PmPd4Hg (space group F-43m) by r2SCAN, Reuss's bound at 300 K => Reuss bulk modulus at 300 K by r2SCAN 125.5 GPa
KLiTlFeF6 (space group F-43m) by r2SCAN, Reuss's bound at 300 K => Reuss bulk modulus at 300 K by r2SCAN 44.2 GPa
post-perovskite CaPtO3 by r2SCAN, Reuss's bound at 300 K => Reuss bulk modulus at 300 K by r2SCAN 160.2 GPa
π-terbium borate (space group C2/c, #15) by r2SCAN, Reuss's bound at 300 K => Reuss bulk modulus at 300 K by r2SCAN 170.7 GPa
cubic yttrium(III) oxide by r2SCAN, Reuss's bound at 300 K => Reuss bulk modulus at 300 K by r2SCAN 144.2 GPa [lab value: bulk modulus 145 GPa]
beta-HfMo2O8 (space group C2/c) by r2SCAN, Reuss's bound at 300 K => Reuss bulk modulus at 300 K by r2SCAN 94.9 GPa
weberite-type Y3TaO7 (space group C222_1, #20) by r2SCAN, Reuss's bound at 300 K => Reuss bulk modulus at 300 K by r2SCAN 140.5 GPa
Zn2Sn3O8 (space group C2/m) by r2SCAN, Reuss's bound at 300 K => Reuss bulk modulus at 300 K by r2SCAN 123.2 GPa